Calculated properties

## Al6PAsSb4 (space group P1), neutral P interstitial, 48-atom cell
PBEsol results
net magnetic moment of the simulation cell (spin only): 1 μ_B
largest on-site spin moment: 0.265 μ_B

## CaF2 (space group Fm-3m), Bi substituting for Ca, 1 in 8
PBEsol results
net magnetic moment of the simulation cell (spin only): 1 μ_B
largest on-site spin moment: 0.295 μ_B

## Ba<sub>2</sub>TiSnO<sub>6</sub> (space group Fm-3m), point defect Ti<sub>i</sub> (q = 0), 40-site supercell
PBEsol+SOC results
net magnetic moment of the simulation cell (spin only): 1.991 μ_B
largest on-site spin moment: 0.926 μ_B
magnitude of the largest atomic orbital magnetic moment: 0.012 μ_B

## rhombohedral Na₂AgTlCl₆ (space group R3), Pb incorporated on the Tl sublattice (PbTl), substituted fraction x = 1/4
MVS results
remark: doubtful
net magnetic moment of the simulation cell (spin only): 0.113 μ_B
largest on-site spin moment: 0.002 μ_B

## AgAlS<sub>2</sub> (silver aluminium sulfide) (space group P3m1), point defect Bi<sub>S</sub> (4-fold site), 5.56% Bi substitution
HSE06 results
remark: doubtful
net magnetic moment of the simulation cell (spin only): 1 μ_B

## Sc<sub>2</sub>In<sub>2</sub>GaN<sub>5</sub> (space group Immm), point defect Cd<sub>Sc</sub>, 1 of 6 replaced
AK13 results
net magnetic moment of the simulation cell (spin only): 0.959 μ_B
largest on-site spin moment: 0.127 μ_B

## zero-dimensional perovskite Cs4PbBr6 (space group R-3c), Cu substituting for Pb, 1 in 4
PBEsol results
net magnetic moment of the simulation cell (spin only): 1 μ_B
largest on-site spin moment: 0.441 μ_B

## CsGaSe<sub>2</sub> (space group C2/c), point defect Vac<sub>Cs</sub> (q = 0), 32-site supercell
mBEEF results
remark: doubtful
net magnetic moment of the simulation cell (spin only): 0.497 μ_B
largest on-site spin moment: 0.056 μ_B

## In<sub>4</sub>S<sub>3</sub>Se<sub>3</sub> (space group Cm), point defect P<sub>Se</sub> (site 2 of 3), 1 of 9 replaced
r²SCAN+D3(BJ) results
net magnetic moment of the simulation cell (spin only): 1 μ_B
largest on-site spin moment: 0.523 μ_B

## orthorhombic magnesium silicon nitride (space group Pna2<sub>1</sub>), point defect Se<sub>N</sub> (site 2 of 2), 12.5% Se substitution
HLE17 results
net magnetic moment of the simulation cell (spin only): 0.997 μ_B
largest on-site spin moment: 0.156 μ_B

## Mg2ZnO3 (space group P-3m1), neutral H interstitial, 24-atom cell
LDA results
remark: doubtful
net magnetic moment of the simulation cell (spin only): 0.125 μ_B
largest on-site spin moment: 0.017 μ_B

## LiBr (lithium bromide) (space group P4<sub>2</sub>/mnm), point defect Se<sub>Br</sub>, 1 of 16 replaced
PBEsol+D3(BJ) results
net magnetic moment of the simulation cell (spin only): 1 μ_B
largest on-site spin moment: 0.814 μ_B

## Rb<sub>2</sub>LiAlH<sub>6</sub> (space group P-3m1), point defect F<sub>i</sub> (q = 0), 60-site supercell
PBEsol results
net magnetic moment of the simulation cell (spin only): 1 μ_B
largest on-site spin moment: 0.038 μ_B

## La<sub>2</sub>Co<sub>3</sub>RuGe<sub>4</sub> (space group P-4m2), point defect Vac<sub>Co</sub> (q = 0) (site 2 of 3), 30-site supercell
r²SCAN+rVV10 results
remark: doubtful
net magnetic moment of the simulation cell (spin only): 3.287 μ_B

## BaZnS<sub>2</sub>O<sub>8</sub> (space group P-3), point defect Vac<sub>S</sub> (q = 0), 36-site supercell
OFR2 results
net magnetic moment of the simulation cell (spin only): 6 μ_B
largest on-site spin moment: 1.233 μ_B

## MnBiS2Br (space group C2/m), neutral S vacancy (4-fold site), 30-atom cell
r²SCAN results
remark: not the ground state
net magnetic moment of the simulation cell (spin only): 30 μ_B
largest on-site spin moment: 4.537 μ_B

## WSnO<sub>4</sub> (space group P2<sub>1</sub>3), point defect Al<sub>Sn</sub>, 1 of 4 replaced
rSCAN results
net magnetic moment of the simulation cell (spin only): 1 μ_B
largest on-site spin moment: 0.226 μ_B

## U<sub>2</sub>PdS<sub>4</sub> (space group Fdd2), point defect Vac<sub>S</sub> (q = 0) (4-fold site), 28-site supercell
PBEsol results
net magnetic moment of the simulation cell (spin only): 18 μ_B
largest on-site spin moment: 1.961 μ_B

## SnGe<sub>3</sub>O<sub>8</sub> (space group P2/m), point defect N<sub>O</sub> (site 3 of 4), 1 of 32 replaced
r²SCAN+D3(BJ)-ATM results
net magnetic moment of the simulation cell (spin only): 1 μ_B
largest on-site spin moment: 0.735 μ_B

## delafossite cuprous aluminate (space group R-3m), point defect Pt<sub>Al</sub>, 1 of 16 replaced
r²SCAN results
net magnetic moment of the simulation cell (spin only): 1 μ_B
largest on-site spin moment: 0.588 μ_B

## Mg2Zn6S5Se3 (space group P3m1), Ga substituting for Zn (site 3 of 6), 1 in 18
HSE06 results
remark: doubtful
net magnetic moment of the simulation cell (spin only): 0.500 μ_B
largest on-site spin moment: 0.169 μ_B

## BS<sub>2</sub> (boron disulfide) (space group P2<sub>1</sub>/c), point defect Ge<sub>B</sub> (site 2 of 2), 1 of 8 replaced
rVV10 results
remark: doubtful
net magnetic moment of the simulation cell (spin only): 0.328 μ_B
largest on-site spin moment: 0.040 μ_B

## EuHgGeSe<sub>4</sub> (space group Ama2), point defect Ga<sub>Ge</sub>, 1 of 4 replaced
PBEsol results
net magnetic moment of the simulation cell (spin only): 27 μ_B
largest on-site spin moment: 6.705 μ_B

## VPt3S4Se4, Fe substituting for Pt (next to 3 S and 3 Se) in a sheet, 1 in 9
r²SCAN results
net magnetic moment of the simulation cell (spin only): 4.986 μ_B
largest on-site spin moment: 2.101 μ_B